Computed values

GeMg4Mn4SiSn2 (No. 44) was studied in r2SCAN, where its DOS within ~0.4 eV of EF equals 0.461 states/eV per atom, its spin polarisation in the vicinity of the Fermi level equals -20.73 %, its frequency of the highest optical mode at Γ in the computed cell equals 288.1 cm⁻¹, its largest single-site spin moment (m_max) equals 3.700 μ_B and its ΔH_mix relative to Mg4Mn4Si3Ge (I4mm) and Mg4Mn4Sn3Ge (I4mm) equals 17.84 meV/atom.
Within PET-MAD-S 1.6 (machine-learned potential), the barium mercury selenide BaHgSe2 (No. 38) (+2% strain applied along the [100] axis) is found to have a strain energy of 1.830 meV/atom and an applied uniaxial stress (σ > 0 for tension) of 0.938 GPa.
Within r2SCAN, the silver vanadium telluride Ag3VTe4 (No. 215) (remark: doubtful) is found to have an average electron effective mass of 3.16 m_e.
Within rev-vdW-DF2, Ti2Al intermetallic (No. 194) is found to have an average volume per atom of 16 A^3/atom.
TiTaMoAl (F-43m) was studied in r2SCAN, where its E_f equals -0.3 eV atom⁻¹.
Within r2SCAN, ruthenium monoboride (No. 187) is found to have a ρ(300 K) of 7 μΩ·cm.
ZnSc2Au intermetallic (No. 225) was studied in r2SCAN-L, where its E_f equals -0.6 eV atom⁻¹.
PtRh intermetallic (No. 187) was studied in AM05, where its basal-plane ρλ equals 4.226 10⁻¹⁶ Ω m² and its ρλ along the c-axis equals 3.426 10⁻¹⁶ Ω m².
LiZrPtTl intermetallic (No. 216) was studied in r2SCAN, where its E_f equals -0.7 eV atom⁻¹.
the cesium thorium lead sulfide Cs2ThPbS4 (No. 10) was studied in MS0, where its average volume per atom equals 32 A^3/atom.
CdSSeZn (No. 156) (under biaxial strain of -1.6% in the (0001) plane) was studied in LDA, where its average volume per atom equals 22 A^3/atom.
the barium strontium calcium oxide BaSr2CaO4 (No. 123) was studied in PBEsol, where its orientationally averaged electronic relative permittivity εr,∞ equals 4.003, its direction-averaged n(0) equals 2.001 and its signed birefringence (nε − nω) equals 0.000.
HfVTi2N4 (Pmmm) was studied in r2SCAN, where its crystallographic density Dx equals 7.993 g/cm³, its mean NN distance equals 2.106 angstrom, its cell parameter a equals 3.041 angstrom, its b lattice parameter equals 4.296 angstrom, its unit-cell parameter c equals 6.061 angstrom and its ⟨d⟩ from the V site to its 6 NNs equals 2.125 angstrom.
ScIrCu intermetallic (No. 63) was studied in r2SCAN+D3(BJ)-ATM, where its E_f equals -0.6 eV atom⁻¹.
Within r2SCAN, Rh4AgLi intermetallic (No. 47) (applied [010]–[001] shear of +3.6%) is found to have a min. optical phonon freq. at Γ (imag. as negative) of 73.79 cm⁻¹.
Within HSE06, AuCl2HRb4 (No. 10) (at the lattice parameters of Cs4AuHCl2) (remark: without LO-TO splitting) is found to have a maximum zone-center phonon frequency (no LO-TO splitting) of 319 cm⁻¹.